Calculated properties

## MoSe0.5Te1.5 (space group P63/mmc), random alloy
r2SCAN+rVV10 results
alloy mixing energy E_mix: 11.2 meV per atom
regular-solution interaction parameter: 0.090 eV per shared site
theoretical density: 7.36 g/cm^3
(V − V_Vegard)/V_Vegard: 1.0 %